Cu (copper) (space group #225), biaxial tension, ε_xx = ε_yy, σ_zz = 0, z ⊥ (100) by DFT-r2SCAN → interatomic distance of the Cu-Cu neighbours stretched most by the load at 0% biaxial strain 2.527 Å, interatomic distance of the Cu-Cu neighbours stretched most by the load at 0.8% biaxial strain 2.547 Å, interatomic distance of the Cu-Cu neighbours stretched most by the load at 2% biaxial strain 2.577 Å, interatomic distance of the Cu-Cu neighbours stretched most by the load at 4% biaxial strain 2.628 Å, interatomic distance of the Cu-Cu neighbours stretched most by the load at 5% biaxial strain 2.653 Å, interatomic distance of the Cu-Cu neighbours stretched most by the load at 6% biaxial strain 2.678 Å